Calculated properties

Crystal & Case & Functional & Remark & Result \\
\hline
bare Ru(0001) & (tert-butylimido)tris(dimethylamido)tantalum adsorbed on a full inhibitor layer of (dimethylamino)trimethylsilane (bound by SiMe3(NMe2) → SiC5H14N* + ½ H2; 1.9 per nm²), less one molecule per cell,, 1.57 nm² cell, gas at 10 Pa & transition-state theory on rev-vdW-DF2//r2SCAN+rVV10 & not checked against measurements; with estimated vibrations & log10(θ) at adsorption-desorption equilibrium for the intact molecule, 250 °C, reactions ignored -1.9 \\
amorphous HfO2 surface with an OH density of 6.7 nm⁻² & methoxo(methyl)bis(methylcyclopentadienyl)hafnium adsorbed on a full inhibitor layer of aniline (bound by aniline + OH* → C6H6N* + H2O; 4.2 per nm²), less one molecule per cell,, A = 1.19 nm², P = 10 Pa & transition-state theory on rev-vdW-DF2//r2SCAN+rVV10 & not checked against measurements; one patch of a glass that a learned potential made; with estimated vibrations & log10(θ) at adsorption-desorption equilibrium for the intact molecule, 250 °C, reactions ignored -8.8 \\
pristine TiN(100) & (2,4-dimethylpentadienyl)(ethylcyclopentadienyl)ruthenium adsorbed on a full inhibitor layer of 3-hexyne (bound by hexyne → C6H9* + ½ H2; 2.8 per nm²), less one molecule per cell,, A = 1.78 nm², P = 10 Pa & transition-state theory on optB88-vdW//r2SCAN+rVV10 & not checked against measurements; its electronic state is in doubt; with estimated vibrations & log10(θ) at adsorption-desorption equilibrium for the intact molecule, 250 °C, reactions ignored -4.5 \\
amorphous SiO2 surface with an OH density of 4.1 nm⁻² & trimethylgallium adsorbed, A = 1.45 nm², P = 10 Pa & transition-state theory on HSE06-D3(BJ)//r2SCAN+rVV10 & not checked against measurements; one patch of a glass that a learned potential made; the slab has a lower form & log10(θ) at adsorption-desorption equilibrium for the intact molecule, 250 °C, reactions ignored -7.6 \\
W(110) (clean surface) & bis(cyclopentadienyl)dimethylhafnium adsorbed on a full inhibitor layer of aniline (bound by aniline → C6H6N* + ½ H2; 2.0 per nm²), A = 1.48 nm², P = 10 Pa & transition-state theory on rev-vdW-DF2//r2SCAN+rVV10 & not checked against measurements; with estimated vibrations & log10(θ) at adsorption-desorption equilibrium for the intact molecule, 250 °C, reactions ignored -6.8 \\
amorphous Si3N4 with 4.3 NH2 and 4.3 NH per 100 Å² of surface & bis(ethylcyclopentadienyl)ruthenium adsorbed on a full inhibitor layer of benzoic acid (bound by PhCOOH + NH2* → C7H5O2* + NH3; 4.3 per nm²), A = 1.16 nm², P = 10 Pa & transition-state theory on optB88-vdW//r2SCAN+rVV10 & not checked against measurements; one patch of a glass that a learned potential made; the slab has a lower form; with estimated vibrations & log10(θ) at adsorption-desorption equilibrium for the intact molecule, 250 °C, reactions ignored -6.3 \\
amorphous Al2O3 with 7.2 OH per nm² & bis(cyclopentadienyl)ruthenium adsorbed, 1.11 nm² cell, gas at 10 Pa & transition-state theory on r2SCAN+rVV10 & not checked against measurements; one patch of a glass that a learned potential made; the slab has a lower form & log10(θ) at adsorption-desorption equilibrium for the intact molecule, 250 °C, reactions ignored -4.7 \\
Mo(110) (clean surface) & MoO2Cl2 adsorbed on a full inhibitor layer of methanethiol (bound by MeSH → CH3S* + ½ H2; 7.8 per nm²), A = 1.54 nm², P = 10 Pa & transition-state theory on r2SCAN+rVV10 & not checked against measurements; the adsorbed precursor is ionized, so this holds only at about one per cell; with estimated vibrations & log10(θ) at adsorption-desorption equilibrium for the intact molecule, 400 °C, reactions ignored -4.4 \\